DFT results

We ran r²SCAN+rVV10 on RbIn3S4 (space group I422) and found that its magnetic moment is 0.00 Bohr magnetons per atom.
We ran DFT-r2SCAN on sodium tetrathioarsenate (space group P-421c) and found that its magnetic moment is 0.00 Bohr magnetons per atom.
We ran DFT-r2SCAN on Li4OsNbO7 (space group P1) and found that its magnetic moment is 0.00 Bohr magnetons per atom.
We ran DFT-r2SCAN on NaAuF6 (space group R-3) and found that its magnetic moment is 0.00 Bohr magnetons per atom.
We ran r²SCAN+rVV10 on Cu2IBr (space group P4/nmm) and found that its magnetic moment is 0.00 Bohr magnetons per atom.
We ran r²SCAN+rVV10 on lanthanum monotelluride (space group Pm-3m) and found that its magnetic moment is 0.38 Bohr magnetons per atom.
When Nb3IrB4 (space group Pmmm) is calculated with DFT-PBE, the magnetic moment is 0.00 Bohr magnetons per atom.
When BaSr2Cu3P3 (space group P-62m) is calculated with r²SCAN+rVV10, the magnetic moment is 0.00 Bohr magnetons per atom.
We ran DFT-r2SCAN on LaBiAs (space group P4/nmm) and found that its magnetic moment is 0.00 Bohr magnetons per atom.
When Al3BN4 (space group Pmn21) is calculated with DFT-r2SCAN, the magnetic moment is 0.00 Bohr magnetons per atom.
When Mn7O6F2 (space group Imm2) is calculated with r²SCAN+U, the magnetic moment is 0.33 Bohr magnetons per atom.
We ran DFT-r2SCAN on LiMgAlH6 (space group P321) and found that its magnetic moment is 0.00 Bohr magnetons per atom.
We ran DFT-r2SCAN on Rb2Si4O9 (space group R-3m) and found that its magnetic moment is 0.00 Bohr magnetons per atom.
We ran DFT-r2SCAN on BaCo2S2 (space group I4/mmm) (remark: the magnetic order is undecided) and found that its magnetic moment is 0.80 Bohr magnetons per atom.
We ran r²SCAN+U on Hg2MnUO6 (space group C2) and found that its magnetic moment is 0.00 Bohr magnetons per atom.
We ran DFT-r2SCAN on NaCaYF6 (space group P312) and found that its magnetic moment is 0.00 Bohr magnetons per atom.
When KAgBi2O4 (space group C2/m) is calculated with DFT-HSE06, the magnetic moment is 0.00 Bohr magnetons per atom.
We ran r²SCAN+U on NiCr2GeO6 (space group R3) and found that its magnetic moment is 0.40 Bohr magnetons per atom.
We ran DFT-r2SCAN on Na4CrSeCl3 (space group P4/nmm) and found that its magnetic moment is 0.00 Bohr magnetons per atom.
We ran DFT-r2SCAN on CsAlSiS4 (space group I-4) and found that its magnetic moment is 0.00 Bohr magnetons per atom.
We ran r²SCAN+D4 on Si3H3OBr7·2H2O (space group P1) and found that its magnetic moment is 0.00 Bohr magnetons per atom.
We ran vdW-DF-cx on AgCu2NbSe4 (space group I-42m) and found that its magnetic moment is 0.00 Bohr magnetons per atom.
We ran DFT-r2SCAN on CaEr6Rh2Po2 (space group Imm2) (remark: 4f moments left out) and found that its magnetic moment is 0.12 Bohr magnetons per atom.
When TaAu (space group P4/nmm) is calculated with DFT-PBE, the magnetic moment is 0.00 Bohr magnetons per atom.
When SrCrVO5 (space group C2/c) is calculated with r²SCAN+U, the magnetic moment is 0.00 Bohr magnetons per atom.
We ran r²SCAN+U on Mn3Pd2F10 (space group P42/mnm) and found that its magnetic moment is 0.00 Bohr magnetons per atom.
We ran DFT-r2SCAN on TiTcO4 (space group I41md) and found that its magnetic moment is 0.00 Bohr magnetons per atom.
When P4N3Cl11 (space group P1) is calculated with DFT-r2SCAN, the magnetic moment is 0.00 Bohr magnetons per atom.
We ran DFT-HSE06 on alpha-tristrontium phosphate and found that its magnetic moment is 0.00 Bohr magnetons per atom.
When Li5Pt2H10 (space group P4/m) is calculated with DFT-r2SCAN, the magnetic moment is 0.00 Bohr magnetons per atom.
We ran r²SCAN+U on Cr7O12 (space group P1) (remark: the magnetic order is undecided) and found that its magnetic moment is 0.95 Bohr magnetons per atom.
We ran DFT-r2SCAN on strontium thorate (space group R3c) and found that its magnetic moment is 0.00 Bohr magnetons per atom.